Crystal & Case & Method & Remark & Core-level Si 2p3/2 binding-energy shift (relative to Si bonded to 2 H and 2 N in gaseous SiH2(NEt2)2) [eV] \\
\hline
α-cristobalite SiO2(101) with 4.9 single silanols per nm² & Si atom (in C4H12NOSi; bonded to H, O and N, and to O of the surface) of the adsorbed product of the step O-SiH2(NEt2)* + N2O → O-SiH(NEt2)(OH)* + N2 (earlier: SiH2(NEt2)2 binds at O-H and loses NEt2 as HNEt2), coverage 0.61 per nm² & HSE06 ΔSCF on r²SCAN+rVV10 geometries & not checked against measurements; the product may have lower forms & 1.45 \\